DFT results

gaseous Sc(SMe)3, name: tris(methanethiolato)scandium
functional: B2GP-PLYP-D3(BJ)//ωB97X-D3(BJ)
remark: not checked against measurements
vertical ionization energy: 8.81 eV
adiabatic ionization energy (the cation is rearranged): 8.02 eV
vertical electron affinity: 0.69 eV
adiabatic electron affinity: 1.04 eV
anion vertical detachment energy: 1.17 eV

2H-AlN, Cr substitutional on Al, charge -2, spin 5/2, about C3v symmetry, nucleus: N with 4 Al at 1.88 to 1.90 Å, 3.22 Å from the atom with the most spin
functional: HSE06
isotropic ¹⁴N hyperfine coupling a: 1.84 MHz
axial ¹⁴N hyperfine coupling b (A∥ = a + 2b): 0.26 MHz
quadrupole coupling eQVzz/h of ¹⁴N: -0.14 MHz
field-gradient asymmetry η: 0.00
net spin on the atom (in its Voronoi cell): 0.021 electrons
net s spin on the atom (in its PAW sphere): 0.003 electrons

hexagonal La₂O₃, Si substitutional on La paired with H in an interstitial position, charge +1, spin 1/2, about C1 symmetry, nucleus: Si with 4 O at 1.64 to 1.67 Å, part of the defect, 4.07 Å from the atom with the most spin
functional: PBEsol on HSE06 geometries
remark: this charge is never the stable one; probably depends on the cell's size; the isotropic part lacks core polarization
isotropic ²⁹Si hyperfine coupling a: -13.5 MHz
axial ²⁹Si hyperfine coupling b (A∥ = a + 2b): -0.17 MHz

N on Si's site near the interface of SiO2 on Si(001) (model 2), 3.1 Å into the Si from interface 1
functional: HISS
remark: one site in one model; shallow levels aren't counted
stable charge with the Fermi level at the VBM of Si: 1 e
stable charge with the Fermi level at the CBM of Si: -1 e